| compound | space group | system | functional | remark | result |
|---|---|---|---|---|---|
| cubic GeSi7 | No. 215 | point defect Al(Ge), 1 in 8 | PBE | - | lattice parameter a 5.512 Å; average distance from the impurity site to the 4 nearest atoms 2.432 Å; change in cell volume per atom 0.192 % |
| monoclinic Bi3SbTe6 | No. 6 | - | PBE+D3(BJ) | - | lattice parameter a 7.547 Å; lattice constant b 4.353 Å; c-axis length 10.35 Å; ρ_calc 7.625 g/cm^3; average nearest-neighbor distance 3.065 Å; β (conventional cell) 104.0 deg |
| monoclinic Y2TaNbO8 | No. 3 | - | r2SCAN | - | lattice parameter a 5.116 Å; lattice constant b 5.447 Å; c-axis length 5.311 Å; β (conventional cell) 96.15 deg |
| rhombohedral InGaAl2O6 | No. 146 | point defect Zn(In), 1 in 4 | PBEsol | - | lattice parameter a 5.012 Å; c-axis length 13.39 Å; average distance from the impurity site to the 6 nearest atoms 2.124 Å; change in cell volume per atom -1.160 % |
| tetragonal MgCdTe2 | No. 115 | - | PBE | - | lattice parameter a 4.648 Å; c-axis length 6.540 Å |
| VMoO5 | P4/n | N substituting for O (1-fold site), 10% N | r2SCAN | doubtful: the cell's symmetry or starting geometry may have kept it from a lower structure | lattice parameter a 6.681 Å; c-axis length 4.285 Å; change in cell volume per atom 3.836 % |
| In2Ga3AsN4 | P1 | - | PBEsol | - | lattice parameter a 4.966 Å; lattice constant b 5.933 Å; c-axis length 5.981 Å |
| VSe2 | - | nanosheet | PBE | - | lattice parameter a 3.348 Å; thickness d from the bottommost to the topmost atom 3.160 Å |
| monoclinic Hf2TiN3 | No. 10 | point defect O(N) (site 4 of 4), 1 in 12 | PBE | - | lattice parameter a 5.459 Å; lattice constant b 3.162 Å; c-axis length 7.728 Å; average distance from the impurity site to the 6 nearest atoms 2.319 Å; change in cell volume per atom 0.374 % |
| Al6Te2SSe3 | - | point defect As(Se) (site 2 of 2) in a sheet, 1 in 9 | PBEsol | - | lattice parameter a 6.617 Å; thickness d from the bottommost to the topmost atom 5.148 Å; average distance from the impurity site to the 3 nearest atoms 2.431 Å; change in the in-plane area per atom 0.887 % |
| monoclinic W3MoSe4Te4 | No. 6 | - | r2SCAN+rVV10 | - | lattice parameter a 6.090 Å; lattice constant b 3.387 Å; c-axis length 14.34 Å |
| GeSi2N4 | Imma | C substituting for N (next to 1 Ge and 3 Si), 1 in 16 | r2SCAN | - | lattice parameter a 5.604 Å; lattice constant b 5.619 Å; c-axis length 7.921 Å; average distance from the impurity site to the 4 nearest atoms 1.944 Å; change in cell volume per atom 1.180 % |